Task: estimate the BLYP result for IrCu (space group P-6m2).
Answer: density of states N(E) averaged over approximately E_F ± 0.2 eV 1.139 states/eV per atom, average v_F 3.094 10⁵ m/s, Drude ħω_p (rms average over x, y and z) 6.254 eV, ab-plane unscreened plasma frequency 7.094 eV, free-carrier plasma energy in the c direction 4.084 eV and orientation-averaged ρλ product 6.411 10⁻¹⁶ Ω m²

Q: What does PBE give for epsilon-ZrH2 (space group I4/mmm) (at 8 GPa)?
A: The density of states N(E) averaged over approximately E_F ± 0.2 eV is 0.180 states/eV per atom, the average v_F is 4.766 10⁵ m/s, the Drude ħω_p (rms average over x, y and z) is 3.821 eV, the ab-plane unscreened plasma frequency is 3.777 eV, the free-carrier plasma energy in the c direction is 3.908 eV and the orientation-averaged ρλ product is 19.37 10⁻¹⁶ Ω m².

Q: What does PBE give for AuPd₂In (space group P3̄m1)?
A: The density of states N(E) averaged over approximately E_F ± 0.2 eV is 0.437 states/eV per atom.

Q: What does PBE+D3(BJ)+SOC give for NiAs-type SnCu (space group P6₃/mmc) (-1.2% biaxial strain in the (0001) plane)?
A: The density of states N(E) averaged over approximately E_F ± 0.2 eV is 0.313 states/eV per atom, the average v_F is 11.07 10⁵ m/s, the total energy per atom referenced to zero strain is 3.307 meV per atom and the direction-averaged in-plane stress σ_ip (positive for tension) is -2.310 GPa.

Task: estimate the PBE+SOC result for white tin (elemental tin) (at 4.5 GPa).
Answer: density of states N(E) averaged over approximately E_F ± 0.2 eV 0.422 states/eV per atom and average v_F 13.31 10⁵ m/s

Task: estimate the PBEsol result for TiTaC₂ (space group P4/mmm).
Answer: density of states N(E) averaged over approximately E_F ± 0.2 eV 0.293 states/eV per atom, average v_F 6.859 10⁵ m/s, Drude ħω_p (rms average over x, y and z) 6.334 eV, ab-plane unscreened plasma frequency 6.328 eV, free-carrier plasma energy in the c direction 6.346 eV and orientation-averaged ρλ product 9.181 10⁻¹⁶ Ω m²

Q: What does LDA give for FeSi-type PtAl?
A: The density of states N(E) averaged over approximately E_F ± 0.2 eV is 0.162 states/eV per atom.

Task: estimate the r2SCAN result for L12 AuCu3 (space group Pm-3m).
Answer: density of states N(E) averaged over approximately E_F ± 0.2 eV 0.282 states/eV per atom and average v_F 9.079 10⁵ m/s